DFT results

| Crystal | Space group | System | Functional | ε$_{⊥}$ (normal to the (001) plane) [%] |
|---|---|---|---|---|
| ScAl2Ga2N5 | I-4m2 | -1% biaxial strain in the (001) plane | hybrid DFT (HSE06) | 1.078 |